HSE predicts that Ni6CuAgAl4 (I4/mmm) has a bulk modulus K of 157 GPa.

GGA-PBEsol predicts that Na₂SnI₄ (Cmmm, no. 65) has a bulk modulus K of 11 GPa.

HSE predicts that the (11-20) surface of RbAuTe (P63/mmc) (9.4 Å film) has a theoretical electronic band gap of 2.57 eV.

GGA-PBEsol gives Te substituting for P in BaIr8P4 (P-1) (1 in 8) a density of states within about 0.4 eV of the Fermi energy of 0.441 states/eV per atom.

HSE predicts that BeCd₄S₅ (I4̄, no. 82) has a theoretical electronic band gap of 2.62 eV.

LDA predicts that a (001)-oriented surface of FePTe (P2₁/c, no. 14) (5.5 Å film) (remark: doubtful: it includes the strain energy of another functional's geometry) has an E_surf of 1.11 J/m2.

r²SCAN predicts that CaZnSiGeN₄ (I4̄, no. 82) has a formation energy from the elements of -0.76 eV/atom.

GGA-PBEsol gives MoFe₂Al (Fm3̄m, no. 225) (remark: not the ground state) a cell length a of 5.781 Å, a mass per unit volume of 8.065 g cm⁻³, a ⟨d_NN⟩ of 2.503 Å and a minimum distance between any two atoms of 2.503 Å.

HISS gives a (100)-oriented surface of YFe₄Si₂ (P4₂/mnm, no. 136) (7.0 Å film) a net spin moment of 1.44 μB/atom.

SevenNet-l3i5 (machine-learned potential) gives a (101)-oriented surface of BaAl₂Ge₂ (I4/mmm, no. 139) (4.0 Å film) an E_surf of 0.56 J/m2.

r2SCAN+rVV10 predicts that ordered AlSb₀.₅P₀.₅ (I4̄2d, no. 122) (remark: doubtful: it includes the strain energy of another functional's geometry) has a mixing enthalpy with respect to P42/mnm AlP and P42/mnm AlSb of 75.29 meV per atom.

BEEF-vdW predicts that a neutral Ir vacancy (site 1 of 2) in Ti₃Nb₃Ir₂ (Pmm2, no. 25) (32-atom cell) has a density of states within about 0.4 eV of the Fermi energy of 0.985 states/eV per atom.

HSE predicts that a (101̄0)-oriented surface of KBiS₂ (potassium bismuth disulfide) (P3̄m1, no. 164) (7.0 Å film) has an ionization energy of 5.74 eV.

G0W0+BSE gives Sn2SiGeO8 (I-4m2) a real part of the complex refractive index at 589 nm with excitonic effects of 1.945.

GGA-PBEsol gives Cu substituting for Ta in Ca2Ta2O7 (Fd-3m) (1 in 8) (remark: doubtful: the cell isn't fully relaxed) a total magnetization of the cell of 0.667 Bohr magnetons and a largest single-site spin moment (m_max) of 0.192 Bohr magnetons.

r²SCAN predicts that a (110)-oriented surface of Ba₅Sr₄Mg (P4/mmm, no. 123) (9.2 Å film) has an E_surf of 0.35 J/m2.